{"compound": "MoP", "space_group": "P3m1", "system": "Ge substituting for Mo, 1 in 18", "method": "LDA", "mean density of states in a window of roughly ±0.4 eV centred on EF [states/eV per atom]": 0.435}
{"compound": "Ti5WZn2", "space_group": "I4/mmm", "method": "PET-MAD-S 1.6 (machine-learned potential)", "lowest optical-branch frequency at the BZ center (negative for an imaginary mode) [cm⁻¹]": 98.66}
{"compound": "Cl6LaNa3", "space_group": "R-3", "system": "(11-20) slab, thickness t = 10.5 Å", "method": "HSE06", "E_surf [J/m2]": 0.26}
{"compound": "ZnS", "space_group": "P3m1", "system": "Hf substituting for Zn (site 2 of 8), 1 in 24", "method": "PBEsol", "substitution energy E_sub [eV]": 1.68}
{"compound": "AlAs3Ga2", "space_group": "R3", "method": "PBE0-1/3", "computed largest Eg near the Fermi energy [eV]": 2.823, "computed gap between the highest occupied and lowest unoccupied levels [eV]": 2.823}
{"compound": "Fe2Pd8Ag", "space_group": "C2/m", "method": "MACE-MPA-0 (machine-learned potential)", "ΔHf [eV atom⁻¹]": -0.07}
{"compound": "CrHfP", "space_group": "Pnma", "system": "(001) slab, thickness t = 7.5 Å", "method": "vdW-DF-cx", "magnetic moment [μB per atom]": 0.00}
{"compound": "V5Cr3", "space_group": "P4/mmm", "system": "(110) surface, 6.1 Å film", "method": "HSE06", "mean density of states in a window of roughly ±0.2 eV centred on EF [states/eV per atom]": 0.741}
{"compound": "Fe3Ni", "space_group": "Immm", "method": "r2SCAN", "magnetic moment [μB per atom]": 2.25}
{"compound": "BaO8Sr3V2", "space_group": "Amm2", "method": "PBEsol", "volume per atom [Å^3/atom]": 13.3}
{"compound": "Al27Cu2Ni16", "space_group": "Cm", "system": "middle dopant–dopant configuration", "method": "HISS", "remark": "doubtful: it includes the strain energy of another functional's geometry", "energy change ΔE on forming the pair from isolated defects [eV]": 0.014}
{"compound": "Al3Pt2", "space_group": "P-3m1", "system": "Na(Pt), 1 of 18 replaced", "method": "OFR2", "remark": "doubtful: it includes the strain energy of another functional's geometry", "substitution energy E_sub [eV]": 4.14}
{"compound": "AlSiTa4", "space_group": "P4/mcc", "method": "r2SCAN", "unit-cell edge length a [angstrom]": 6.250, "unit-cell edge length c [angstrom]": 5.087}
{"compound": "BrTeY", "space_group": "Pmmn", "system": "nanosheet, 1L nanosheet", "method": "HSE06+D3", "mean NN distance [angstrom]": 2.890, "distance between the outermost atomic planes [angstrom]": 6.143, "unit-cell edge length a [angstrom]": 4.221, "lattice parameter b [angstrom]": 6.084}
{"compound": "CuO4Ru", "space_group": "Pnc2", "system": "neutral Cu(Ru), supercell of 24 atoms", "method": "TM", "mean density of states in a window of roughly ±0.4 eV centred on EF [states/eV per atom]": 0.625}
{"compound": "Ga2PtRu", "space_group": "P4/mmm", "system": "neutral V(Pt), supercell of 32 atoms", "method": "mBEEF", "mean density of states in a window of roughly ±0.4 eV centred on EF [states/eV per atom]": 0.299}
{"compound": "AlTi7", "space_group": "Fm-3m", "method": "WC", "mean density of states in a window of roughly ±0.4 eV centred on EF [states/eV per atom]": 1.523}
{"compound": "Te4TiZr", "space_group": "P2/m", "system": "Fe(Ti), 1 of 4 replaced", "method": "rVV10", "substitution energy E_sub [eV]": 2.50}
{"compound": "CdHgTe4Zn2", "space_group": "Cm", "system": "(010) slab, thickness t = 4.4 Å", "method": "HSE06", "electron affinity (EA) [eV]": 3.00}
{"compound": "Se6TaTe2W3", "space_group": "Pmm2", "system": "Bi(W) (site 2 of 3), 1 of 6 replaced", "method": "rVV10", "unit-cell edge length a [angstrom]": 3.567, "lattice parameter b [angstrom]": 13.17, "unit-cell edge length c [angstrom]": 6.193, "average distance from the dopant site to its 6 nearest neighbors [angstrom]": 2.837, "relative change in volume per atom [%]": 4.953}
{"compound": "AlBaPdSi2", "space_group": "I-4m2", "system": "Rb(Ba), 1 of 5 replaced", "method": "MACE-MPA-0 (machine-learned potential)", "substitution energy E_sub [eV]": 1.92}
{"compound": "C4SiTa4Ti3", "space_group": "P3m1", "system": "neutral V(Ti) (site 2 of 3), 48 atoms per supercell, pure elements as reference", "method": "PBEsol", "energy of formation [eV]": 4.83}
{"compound": "Zr4O", "space_group": "R-3", "system": "neutral Zr vacancy (14-fold site), 30-atom cell, Zr-rich", "method": "r2SCAN", "energy of formation [eV]": 2.94}
{"compound": "ferroelectric LiNbO3", "space_group": "R3c", "system": "Au substituting for Li, 1 in 8", "method": "TM", "computed largest Eg near the Fermi energy [eV]": 2.373, "computed gap between the highest occupied and lowest unoccupied levels [eV]": 2.373, "lab value": "undoped LiNbO3 (R3c): optical gap = 3.8 eV (single crystal, approximate, absorption edge at 330 nm)"}